When In5GaAl2Sb8 (space group Cm) (+3% biaxial strain in the (001) plane, other dimensions held) is calculated with DFT-PBEsol (remark: doubtful), the strain energy per atom is 13.82 meV per atom.
We ran PET-OMAD-S (machine-learned potential) on L12 TaCo3 (space group Pm-3m) (-1.5% uniaxial strain along [111]) and found that its strain energy per atom is 3.693 meV per atom and its uniaxial stress σ (positive in tension) is -6.740 GPa.
We ran DFT (LDA) on VReFe₄ intermetallic (space group F4̄3m) ((001) plane strained biaxially by +2%) and found that its strain energy per atom is 13.70 meV per atom and its avg. in-plane stress (+ = tension) is 9.678 GPa.
We ran PET-MAD-S 1.6 (machine-learned potential) on B₇N₄P₃ (space group I4̄m2) (uniaxial strain ε = +1% along [100]) and found that its strain energy per atom is 1.189 meV per atom and its uniaxial stress σ (positive in tension) is 4.539 GPa.
We ran DFT-PBEsol on ordered HgS₀.₄Te₀.₆ (space group I4̄m2) (under +3.38% shear between [001] and [110]) and found that its strain energy per atom is 1.760 meV per atom and its shear stress component is 0.550 GPa.
When VPd₇ intermetallic (space group I4/mmm) ((110) plane strained biaxially by +1%) is calculated with DFT-r2SCAN, the strain energy per atom is 3.025 meV per atom and the avg. in-plane stress (+ = tension) is 3.224 GPa.
We ran DFT-PBEsol on KInS₂ (potassium indium sulfide) (space group Pna2₁) ((100) plane strained biaxially by +1%) and found that its strain energy per atom is 1.018 meV per atom and its avg. in-plane stress (+ = tension) is 0.617 GPa.
When UFe₃B₂ (uranium iron boride) (space group P6/mmm) ((0001) plane strained biaxially by +4.5%) is calculated with CHGNet 0.3.0 (machine-learned potential), the strain energy per atom is 27.84 meV per atom and the avg. in-plane stress (+ = tension) is 11.15 GPa.
When Mg₃Pt₃Zn₂ intermetallic (space group Immm) ((001) plane strained biaxially by +1%) is calculated with SevenNet-0 (machine-learned potential), the strain energy per atom is 1.131 meV per atom and the avg. in-plane stress (+ = tension) is 1.131 GPa.
When CdGa4Sb4S (space group R3m) (+2.4% uniaxial strain along [11-20]) is calculated with DFT-PBEsol, the strain energy per atom is 3.446 meV per atom and the uniaxial stress σ (positive in tension) is 1.728 GPa.
When C₄H₅NO₄S (space group P1̄) ((001) plane strained biaxially by +4.5%) is calculated with rVV10, the strain energy per atom is 2.306 meV per atom and the avg. in-plane stress (+ = tension) is 0.805 GPa.
When WCo2Zn (space group P4/mmm) (-2.4% biaxial strain in the (001) plane) is calculated with SevenNet-l3i5 (machine-learned potential) (remark: doubtful: it relaxed to a cell whose proportions differ from the given one's by over 8%), the strain energy per atom is 19.77 meV per atom and the avg. in-plane stress (+ = tension) is -11.18 GPa.
We ran EAM (force field) on Co₂Pt₂PdNi intermetallic (space group P4mm) ((001) plane strained biaxially by +1.5%) and found that its strain energy per atom is 2.517 meV per atom and its avg. in-plane stress (+ = tension) is 2.013 GPa.
We ran MACE-MPA-0 (machine-learned potential) on ordered Sc₀.₂Al₀.₈N (space group Immm) (-3.6% biaxial strain in (001), no Poisson relaxation) and found that its strain energy per atom is 44.72 meV per atom and its avg. in-plane stress (+ = tension) is -23.85 GPa.
When bcc Nb (under +3.6% shear between [110] and [001]) is calculated with MS1 (remark: doubtful: the k-mesh, or the interpolation on it, may be too coarse), the strain energy per atom is 1.394 meV per atom and the shear stress component is 0.559 GPa.
When Ag₂InSeS₂ (space group Cc) (+3% biaxial strain in (001), no Poisson relaxation) is calculated with DFT-PBEsol, the strain energy per atom is 17.37 meV per atom and the avg. in-plane stress (+ = tension) is 3.643 GPa.
When AgTlO₂ (silver thallium oxide) (space group R3̄m) ((112̄0) plane strained biaxially by +2.4%) is calculated with SevenNet-l3i5 (machine-learned potential), the strain energy per atom is 9.802 meV per atom and the avg. in-plane stress (+ = tension) is 3.812 GPa.
We ran MACE-MPA-0 (machine-learned potential) on HfZrCu₂Ga₂ intermetallic (space group P6̄m2) (uniaxial strain ε = -1% along [0001]) and found that its strain energy per atom is 0.539 meV per atom and its uniaxial stress σ (positive in tension) is -1.052 GPa.
We ran PET-OMat-S (machine-learned potential) on Zr₄GaSiC₂ (space group P6̄m2) (+2.4% biaxial strain in (101̄0), no Poisson relaxation) and found that its strain energy per atom is 16.71 meV per atom and its avg. in-plane stress (+ = tension) is 6.408 GPa.
When Sr₆Pt₂Au intermetallic (space group P3̄1m) ((0001) plane strained biaxially by -1.2%) is calculated with DFT-PBEsol, the strain energy per atom is 1.544 meV per atom and the avg. in-plane stress (+ = tension) is -0.567 GPa.
When Pt₃HgIn₂ intermetallic (space group P4/mmm) ((001) plane strained biaxially by +4.5%) is calculated with DFT-r2SCAN (remark: doubtful), the strain energy per atom is 5.044 meV per atom.
We ran MACE-MPA-0+D3(BJ) (machine-learned potential) on Sb₂Se₂Te (space group R3̄m) (uniaxial strain ε = +1% along [112̄0]) and found that its strain energy per atom is 0.328 meV per atom and its uniaxial stress σ (positive in tension) is 0.377 GPa.
When cubic SrTiO₃ (under +3% shear between [001] and [110]) is calculated with rigid-ion Morse (force field), the strain energy per atom is 4.270 meV per atom and the shear stress component is 3.779 GPa.
When GdVO₄ (gadolinium vanadium oxide) (space group I4₁/amd) (uniaxial strain ε = +0.5% along [110]) is calculated with MACE-MPA-0 (machine-learned potential), the strain energy per atom is 0.057 meV per atom and the uniaxial stress σ (positive in tension) is 0.254 GPa.